First-principles data

ordered Sc0.5In0.5N(110) (P4/mmm), 9.1 Å thick / SCAN / theoretical smallest direct gap: 0.820 eV
ordered Si0.5Ge0.5 (P-3m1) / r²SCAN / theoretical widest gap near the Fermi level: 0.512 eV / theoretical gap between filled and empty levels: 0.512 eV; vs experiment: Si0.5Ge0.5 (alloy, amorphous): optical gap 1.43 eV (film, hydrogenated a-Si,Ge:H, about 50 at.% Ge, magnetron sputtered, Tauc plot)